{"formula": "hexagonal Mo1 Nb1 Se2 Te2", "sg": "P-6m2, no. 187", "case": "neutral Nb monovacancy (V(Nb)), 24-atom supercell, referenced to the pure elements", "xc": "DFT (r2SCAN)", "remark": "doubtful: it includes the strain energy of another functional's geometry", "defect formation enthalpy ΔHf [eV]": 4.61}
{"formula": "tetragonal Au4 Nb1(110) surface", "sg": "I4/m, no. 87", "case": "slab thickness = 9.0 Å", "xc": "hybrid DFT (HSE06)", "calculated bandgap [eV]": 0.00}
{"formula": "orthorhombic Cd1 Hg2 Te3", "sg": "Cmc21, no. 36", "xc": "Stillinger-Weber (force field)", "volume [Å³ per atom]": 33.8}
{"formula": "tetragonal Ca1 In9 La2", "sg": "P4/mmm, no. 123", "case": "neutral In monovacancy (V(In)) (site 2 of 4), 24 atoms/cell", "xc": "DFT (r2SCAN)", "N(E) within ~0.4 eV of EF [states/eV per atom]": 0.527}
{"formula": "tetragonal Ag1 Au4 Nb1", "sg": "P4/mmm, no. 123", "case": "neutral Au monovacancy (V(Au)) (next to 8 Au and 4 Nb), 24-atom supercell, referenced to the pure elements", "xc": "DFT (r2SCAN)", "defect formation enthalpy ΔHf [eV]": 1.58}
{"formula": "cubic Ag1 Ta7", "sg": "Im-3m, no. 229", "xc": "DFT (PBEsol)", "remark": "doubtful: two programs disagree under PBEsol", "index of refraction at 589 nm": 2.646, "imaginary part of the refractive index at 589 nm": 4.050, "imaginary part of the refractive index at 193 nm": 2.722}
{"formula": "Cs2TlMnCl6", "sg": "Fm-3m", "case": "(110) surface, 14.9 Å film", "xc": "DFT (PBEsol)", "vacuum work function [eV]": 5.08}
{"formula": "monoclinic Ni3 Pt1 Si4", "sg": "P21/m, no. 11", "case": "Sn replacing Si (Sn(Si)) (next to 6 Ni and 2 Si), 1/16 substitution", "xc": "vdW-DF-cx", "N(E) within ~0.4 eV of EF [states/eV per atom]": 0.301}